Relaxed structures from a DFT study of the reaction N-H* + AlH3(NMe3) → N-AlH2(NMe3)* + H2 (first ligand exchange) on AlN(10-10), with one NH2 on each top Al and one H on each top N

They can include metastable forms, forms that only their symmetry keeps from distorting, and reference structures, such as a clean host or a free molecule. Many lattices were held, and may come from another functional. Learned potentials proposed many of the starting structures, and made any amorphous part.

A slab (49 Al, 3 C, 48 H and 61 N atoms), relaxed in r2SCAN+rVV10 with the first 72 atoms held:
161
Lattice="10.556 0 0 -4.6852 8.7729 0 0 0 32.5" pbc="T T F"
H 1.182 0.505 6
H 3.919 1.971 6
H 6.657 3.428 6
H -1.161 4.895 6
H 1.577 6.352 6
H 4.315 7.818 6
H 2.739 0.37 6.476
H 5.476 1.83 6.475
H 8.215 3.294 6.476
H 0.396 4.754 6.476
H 3.135 6.218 6.476
H 5.872 7.679 6.476
N 1.778 0.233 6.77
N 4.515 1.695 6.77
N 7.253 3.156 6.771
N -0.566 4.62 6.77
N 2.173 6.081 6.771
N 4.91 7.544 6.77
H 8.093 1.277 7.665
H 0.274 2.738 7.665
H 3.012 4.201 7.665
H 5.75 5.662 7.665
H -2.068 7.125 7.665
H 0.67 8.586 7.665
Al 1.391 0.721 8.49
Al 4.128 2.183 8.49
Al 6.866 3.645 8.49
Al -0.952 5.107 8.49
Al 1.786 6.569 8.49
Al 4.524 8.031 8.49
N 8.298 0.921 8.607
N 0.48 2.384 8.607
N 3.218 3.846 8.607
N 5.956 5.308 8.607
N -1.863 6.77 8.607
N 0.875 8.232 8.607
N 3.023 0.95 9.423
N 5.761 2.412 9.423
N -2.057 3.875 9.423
N 0.681 5.337 9.423
N 3.418 6.799 9.423
N -4.4 8.261 9.423
Al 6.633 0.752 9.457
Al 9.371 2.214 9.457
Al 1.553 3.676 9.457
Al 4.29 5.138 9.457
Al 7.028 6.6 9.457
Al -0.79 8.062 9.457
Al 0.003 0.001 11.213
N 6.924 0.212 11.232
Al 2.741 1.463 11.213
N -0.894 1.674 11.232
Al 5.479 2.925 11.213
N 1.843 3.136 11.232
Al -2.339 4.387 11.213
N 4.581 4.598 11.232
Al 0.398 5.849 11.213
N -3.237 6.06 11.232
Al 3.136 7.311 11.213
N -0.499 7.522 11.232
Al 5.278 0.001 12.131
N 1.648 0.213 12.116
Al 8.016 1.463 12.131
N 4.386 1.676 12.116
Al 0.198 2.925 12.131
N 7.124 3.138 12.116
Al 2.936 4.387 12.131
N -0.694 4.6 12.116
Al 5.673 5.849 12.131
N 2.043 6.062 12.116
Al -2.145 7.311 12.131
N 4.781 7.524 12.116
Al 1.369 0.732 13.903
N 8.292 0.944 13.917
Al 4.108 2.196 13.903
N 0.475 2.405 13.916
Al 6.847 3.657 13.908
N 3.215 3.869 13.919
Al -0.974 5.119 13.906
N 5.951 5.329 13.922
Al 1.766 6.58 13.906
N -1.868 6.792 13.917
Al 4.501 8.043 13.905
N 0.873 8.254 13.917
Al 6.646 0.732 14.823
N 3.018 0.942 14.797
Al -1.172 2.195 14.816
N 5.752 2.406 14.804
Al 1.567 3.655 14.816
N -2.064 3.873 14.813
Al 4.306 5.118 14.826
N 0.672 5.328 14.801
Al -3.511 6.578 14.82
N 3.412 6.792 14.804
Al -0.772 8.042 14.813
N -4.406 8.251 14.801
Al -0.013 0.025 16.571
N 6.922 0.221 16.609
Al 2.727 1.486 16.567
N -0.896 1.677 16.598
Al 5.468 2.944 16.58
N 1.848 3.137 16.599
Al -2.353 4.405 16.596
N 4.588 4.598 16.62
Al 0.39 5.866 16.577
N -3.231 6.066 16.619
Al 3.116 7.337 16.581
N -0.499 7.52 16.596
N 1.659 0.196 17.417
N 4.392 1.651 17.414
N 7.127 3.116 17.431
N -0.682 4.576 17.444
N 2.055 6.033 17.413
N 4.789 7.511 17.421
Al 8.028 1.45 17.537
Al 0.215 2.892 17.529
Al 2.948 4.371 17.54
Al 5.685 5.838 17.548
Al -2.125 7.311 17.504
Al 0.606 8.734 17.563
H 1.419 0.575 18.348
H 4.232 1.908 18.391
H 6.934 3.499 18.369
H -0.721 4.865 18.43
H 1.838 6.407 18.351
H 4.572 7.837 18.372
N 0.553 2.299 19.234
N 8.358 0.975 19.27
N 3.142 4.052 19.322
N 5.962 5.3 19.276
N -1.836 6.958 19.327
N 0.827 8.243 19.281
H 9.322 1.03 19.583
H 1.469 2.605 19.552
H -2.179 6.041 19.613
H 1.752 8.526 19.599
H 5.086 4.978 19.688
H 3.689 3.369 19.825
H 2.376 4.354 19.916
H 6.381 5.932 19.947
H -2.378 7.605 19.9
H 7.779 1.356 20.01
H -0.092 2.583 19.965
H 0.302 5.49 20.207
H 5.484 1.948 20.394
Al -0.026 7.096 20.434
H 5.687 2.665 20.502
H 3.27 7.742 20.727
H 3.046 5.989 20.877
C 3.008 6.936 21.417
H -0.924 7.536 21.717
H 6.54 0.471 21.914
N 1.66 7.155 21.959
H 3.754 6.911 22.226
H 1.397 5.13 22.434
C 1.618 8.457 22.633
C 1.347 6.101 22.93
H 0.613 8.628 23.02
H 0.332 6.251 23.304
H 2.346 8.497 23.457
H 2.057 6.118 23.77

A slab (49 Al, 3 C, 46 H and 61 N atoms), relaxed in r2SCAN+rVV10 with the first 72 atoms held:
159
Lattice="10.556 0 0 -4.6852 8.7729 0 0 0 32.5" pbc="T T F"
H 1.182 0.505 6
H 3.919 1.971 6
H 6.657 3.428 6
H -1.161 4.895 6
H 1.577 6.352 6
H 4.315 7.818 6
H 2.739 0.37 6.476
H 5.476 1.83 6.475
H 8.215 3.294 6.476
H 0.396 4.754 6.476
H 3.135 6.218 6.476
H 5.872 7.679 6.476
N 1.778 0.233 6.77
N 4.515 1.695 6.77
N 7.253 3.156 6.771
N -0.566 4.62 6.77
N 2.173 6.081 6.771
N 4.91 7.544 6.77
H 8.093 1.277 7.665
H 0.274 2.738 7.665
H 3.012 4.201 7.665
H 5.75 5.662 7.665
H -2.068 7.125 7.665
H 0.67 8.586 7.665
Al 1.391 0.721 8.49
Al 4.128 2.183 8.49
Al 6.866 3.645 8.49
Al -0.952 5.107 8.49
Al 1.786 6.569 8.49
Al 4.524 8.031 8.49
N 8.298 0.921 8.607
N 0.48 2.384 8.607
N 3.218 3.846 8.607
N 5.956 5.308 8.607
N -1.863 6.77 8.607
N 0.875 8.232 8.607
N 3.023 0.95 9.423
N 5.761 2.412 9.423
N -2.057 3.875 9.423
N 0.681 5.337 9.423
N 3.418 6.799 9.423
N -4.4 8.261 9.423
Al 6.633 0.752 9.457
Al 9.371 2.214 9.457
Al 1.553 3.676 9.457
Al 4.29 5.138 9.457
Al 7.028 6.6 9.457
Al -0.79 8.062 9.457
Al 0.003 0.001 11.213
N 6.924 0.212 11.232
Al 2.741 1.463 11.213
N -0.894 1.674 11.232
Al 5.479 2.925 11.213
N 1.843 3.136 11.232
Al -2.339 4.387 11.213
N 4.581 4.598 11.232
Al 0.398 5.849 11.213
N -3.237 6.06 11.232
Al 3.136 7.311 11.213
N -0.499 7.522 11.232
Al 5.278 0.001 12.131
N 1.648 0.213 12.116
Al 8.016 1.463 12.131
N 4.386 1.676 12.116
Al 0.198 2.925 12.131
N 7.124 3.138 12.116
Al 2.936 4.387 12.131
N -0.694 4.6 12.116
Al 5.673 5.849 12.131
N 2.043 6.062 12.116
Al -2.145 7.311 12.131
N 4.781 7.524 12.116
Al 1.369 0.731 13.903
N 8.292 0.944 13.918
Al 4.108 2.196 13.903
N 0.475 2.405 13.917
Al 6.847 3.656 13.908
N 3.215 3.869 13.919
Al -0.973 5.119 13.905
N 5.951 5.329 13.922
Al 1.767 6.58 13.906
N -1.868 6.791 13.917
Al 4.501 8.042 13.905
N 0.873 8.253 13.916
Al 6.647 0.731 14.823
N 3.018 0.941 14.797
Al -1.172 2.195 14.816
N 5.753 2.406 14.802
Al 1.567 3.655 14.816
N -2.063 3.872 14.812
Al 4.306 5.117 14.826
N 0.672 5.327 14.8
Al -3.512 6.577 14.82
N 3.412 6.792 14.805
Al -0.772 8.041 14.812
N -4.406 8.251 14.801
Al -0.013 0.024 16.572
N 6.922 0.218 16.609
Al 2.727 1.486 16.567
N -0.896 1.676 16.599
Al 5.468 2.945 16.578
N 1.847 3.135 16.6
Al -2.353 4.405 16.594
N 4.588 4.598 16.62
Al 0.39 5.864 16.577
N -3.232 6.066 16.618
Al 3.117 7.335 16.582
N -0.499 7.517 16.594
N 1.66 0.195 17.418
N 4.393 1.652 17.41
N 7.126 3.116 17.427
N -0.682 4.575 17.442
N 2.056 6.031 17.416
N 4.79 7.51 17.424
Al 8.026 1.451 17.535
Al 0.214 2.891 17.529
Al 2.949 4.368 17.541
Al 5.685 5.837 17.549
Al -2.125 7.309 17.503
Al 0.604 8.733 17.559
H 1.421 0.571 18.35
H 4.233 1.897 18.389
H 6.935 3.504 18.364
H -0.718 4.863 18.428
H 1.838 6.406 18.353
H 4.574 7.838 18.374
N 0.546 2.306 19.237
N 8.349 0.984 19.27
N 3.149 4.037 19.321
N 5.966 5.287 19.272
N -1.839 6.946 19.324
N 0.812 8.246 19.277
H 9.311 1.053 19.589
H 1.468 2.601 19.552
H -2.182 6.028 19.605
H 1.722 8.556 19.611
H 5.097 4.955 19.688
H 3.699 3.352 19.82
H 2.388 4.336 19.923
H 6.391 5.909 19.949
H -2.381 7.59 19.901
H 7.76 1.353 20.008
H -0.093 2.604 19.967
H 0.318 5.485 20.176
Al -0.027 7.085 20.423
H 3.258 7.766 20.692
H 3.051 6.009 20.823
C 3.009 6.949 21.374
H -0.925 7.496 21.716
H 6.479 0.47 21.889
N 1.665 7.148 21.931
H 3.764 6.92 22.176
H 1.428 5.116 22.396
C 1.608 8.447 22.613
C 1.376 6.084 22.899
H 0.612 8.586 23.034
H 0.367 6.222 23.289
H 2.362 8.505 23.411
H 2.098 6.102 23.729
